Simulation summary

bare Cu(111) vs. a-SiO₂ (4.1 OH/nm²), initial uptake of tetrakis(dimethylamido)zirconium after the inhibitor butanethiol (100 Pa; a full layer wherever it stays), at 10 Pa precursor by transition-state theory on r2SCAN+rVV10 (no better than guessing on published processes) (remark: this method missed its lab check on sticking probabilities; first steps on ideal surfaces, not a film's selectivity; one patch of a glass that a learned potential made; the limits are for a further step that takes 1 s or no time; the slab has a lower form; this approach missed its lab check on selectivity; uptake on Cu(111) is rough; uptake on SiO2 may be too high) => lower limit of log10 of the uptake-rate ratio Cu(111)/SiO₂ at 150 °C -41.8, lower limit of log10 of the uptake-rate ratio Cu(111)/SiO₂ at 250 °C -35.4, upper limit of the log10 uptake-rate ratio Cu(111)/SiO₂ at 150 °C -39.6, upper limit of the log10 uptake-rate ratio Cu(111)/SiO₂ at 250 °C -33.7